Computed values

We ran RPBE on rescaled rev-vdW-DF2 geometries on zinc replacing one silicon atom in the topmost atomic plane of the cobalt/silicon-terminated (100) surface of CoSi (remark: the same calculation in rev-vdW-DF2 missed its lab check on pure metals) and found that its solute segregation energy (zero at the corresponding site 4.4 Å deep, negative where this site is more stable) is -0.32 eV.
We ran PBEsol on rescaled r²SCAN geometries (VASP) on C on P's site at the coherent twin boundary on (111) in InP (space group F-43m) (a rotation twin, charge -1) (remark: not checked against measurements; uncertain by about 0.005 eV from the potential step across the fault) and found that its dopant segregation energy at the site closest to the fault plane, taken from the side of the polar fault with the lower dopant energy, negative values meaning segregation is favored is 0.023 eV and its minimum segregation energy over sites near the planar fault, for the side of the polar fault on which the defect has the lower energy, negative if bound to the fault is 0.012 eV.